- Sc4CoRh3 (space group Pmmm): DFT-r2SCAN mean Bader charge (Sc) 1.54 e, mean Bader charge (Co) -1.22 e, mean Bader charge (Rh) -1.64 e
- MgHfCuIn (space group P4mm, no. 99): DFT-r2SCAN mean Bader charge (Mg) 1.52 e, mean Bader charge (Hf) 1.05 e, mean Bader charge (Cu) -1.56 e, mean Bader charge (In) -1.01 e
- YTiIrO6 (space group C2/c): DFT-r2SCAN mean Bader charge (Y) 2.34 e, mean Bader charge (Ti) 2.33 e, mean Bader charge (Ir) 2.06 e, mean Bader charge (O) -1.12 e
- Ca4MgIn (space group C2/m, no. 12): DFT-r2SCAN mean Bader charge (Ca) 1.13 e, mean Bader charge (Mg) -2.01 e, mean Bader charge (In) -2.50 e
- Y2Zn2GeSi (space group Pmmn, no. 59): DFT-r2SCAN mean Bader charge (Y) 1.67 e, mean Bader charge (Zn) -0.51 e, mean Bader charge (Ge) -1.24 e, mean Bader charge (Si) -1.09 e
- CaLa2Al (space group P4/mmm, no. 123): DFT-r2SCAN mean Bader charge (Ca) 0.64 e, mean Bader charge (La) 0.39 e, mean Bader charge (Al) -1.42 e
- CuTe2Cl (space group P21/c): r2SCAN+rVV10 mean Bader charge (Cu) 0.45 e, mean Bader charge (Te) 0.11 e, mean Bader charge (Cl) -0.66 e
- Cs2SeBr2F4 (space group I4/mmm, no. 139): r2SCAN+rVV10 mean Bader charge (Cs) 0.90 e, mean Bader charge (Se) 1.85 e, mean Bader charge (Br) -0.42 e, mean Bader charge (F) -0.70 e
- CaIr2Ge2 (space group P4/nmm, no. 129): DFT-r2SCAN mean Bader charge (Ca) 1.45 e, mean Bader charge (Ir) -1.09 e, mean Bader charge (Ge) 0.36 e
- D019 TiCo3 (space group P6_3/mmc, no. 194): DFT-r2SCAN mean Bader charge (Ti) 1.38 e, mean Bader charge (Co) -0.46 e
- NaBiMnSe3 (space group P2_1/m, no. 11): r2SCAN+rVV10 mean Bader charge (Na) 0.87 e, mean Bader charge (Bi) 1.16 e, mean Bader charge (Mn) 1.00 e, mean Bader charge (Se) -1.01 e
- CaOs2O6 (space group P-31m): DFT-r2SCAN mean Bader charge (Ca) 1.68 e, mean Bader charge (Os) 2.34 e, mean Bader charge (O) -1.06 e